With PBEsol, we obtain for the indium gallium aluminum phosphide In2Ga4AlP7 in No. 44 (-1% [100] uniaxial strain) (remark: without LO-TO splitting) a top optical phonon of 446 cm⁻¹.
Calculations on the lithium strontium iodide Li2SrI4 in No. 12 with DD-r²SCANH yield a theoretical band gap of 6.46 eV.
With MS-PBEl, we obtain for CN2Ta2W in No. 6 a volume of 11.3 Å³ per atom.
Calculations on Cd2Ag3 in Immm (-3% uniaxial strain along [001]) with r2SCAN yield a lowest optical phonon at the zone centre (negative if imaginary) of 44.43 cm⁻¹.